Formula & System & Functional & Remark & Result \\
\hline
low-density amorphous InGaZnO$_4$ (5.53 g/cm³) & Ga atom (bonded to 4 O; 3.76 Å from the defect) at an O vacancy (charge 0; the missing O was bonded to 1 In, 1 Ga and 1 Zn; nearest metals Ga at 1.5 Å, Zn at 1.7 Å, In at 2.1 Å, Ga at 2.8 Å and Ga at 3.3 Å) & LAK on r²SCAN geometries & such values missed their lab check; a learned potential made the glass & quadrupole coupling C_Q of ⁷¹Ga 13.7 MHz \\
amorphous phase of In-Ga-Zn-O with 2:1:1 cation stoichiometry & Ga atom (bonded to 5 O at 1.88 to 2.02 Å), non-defective cell, melt-quench realization 4 & LAK on r²SCAN geometries & such values missed their lab check; a learned potential made the glass & quadrupole coupling C_Q of ⁷¹Ga 15.1 MHz \\
amorphous phase of In-Ga-Zn-O with 1:3:2 cation stoichiometry & Ga atom (with a share of the trapped electrons; neighbours O at 1.87, 1.88 and 1.97 Å; nearest metal Ga at 2.47 Å; 1.71 Å from the defect) at an O vacancy (charge 0; the missing O was bonded to 3 Ga; nearest metals Ga at 1.4 Å, Ga at 1.7 Å, Ga at 2.1 Å, Ga at 3.5 Å and Ga at 3.5 Å) & HSE06 on r²SCAN geometries & such values missed their lab check; a learned potential made the glass; the sign means little, as η is near 1 & quadrupole coupling C_Q of ⁷¹Ga -26.3 MHz; field-gradient asymmetry η 0.95 \\
non-crystalline Ga$_2$O$_3$ & Ga atom (bonded to 4 O; 3.91 Å from the defect) at interstitial H (charge -1; as a hydroxyl; nearest metals Ga at 2.0 Å, Ga at 2.5 Å, Ga at 2.5 Å, Ga at 3.1 Å and Ga at 3.7 Å) & DFT-r2SCAN & such values missed their lab check; a learned potential made the glass; metals trap two of the electrons, and in HSE06 such forms are almost never as stable as charge +1 & quadrupole coupling C_Q of ⁷¹Ga -19.3 MHz; field-gradient asymmetry η 0.43 \\